Simulation summary

When ordered Hg0.25Cd0.75S0.5Te0.5 (No. 156) (on the lattice of HgZn3S2Te2) is calculated with LDA, the calculated bandgap is 0.0 eV.